Computed values

C in place of Si at the coincidence-lattice heterointerface of C54 TiSi2(001) and Si-terminated 3C-SiC(111), one solute atom per 0.59 nm², matched at 3:7 surface cells, rotated by 10.7°, SiC strained by 1.6% and 1%, with a the shortest axis and c the longest
functional: r2SCAN
remark: not checked against measurements; an idealized interface, with no sites tried inside the SiC; the solute relaxes over 1 Å off that site
segregation energy from its most stable form, off the lattice sites beside an empty Si site, in bulk TiSi2 (negative if bound) (most stable site): -2.66 eV